Computed values

WTiSiN (Pmm2) was studied in r2SCAN, where its mean atomic volume equals 12.7 A^3/atom.